At the rev-vdW-DF2 level, CH2CHCH2 overlayer on NiSi(111) with both Ni and Si exposed (supercell area of 1.16 nm²) (remark: not checked against measurements; the surface itself rearranges; lies above a mixture of thinner and denser layers in rev-vdW-DF2) shows a mean formation energy per adsorbate (4.3 per nm², against CH4(g) and H2(g)) of 2.22 eV.